bismuth niobate (BiNbO₄) in Cmc2₁, biaxially strained by -1% in the (001) plane
functional: r2SCAN+D3(BJ)
direction-averaged optical dielectric constant: 5.875
directionally averaged long-wavelength refractive index: 2.424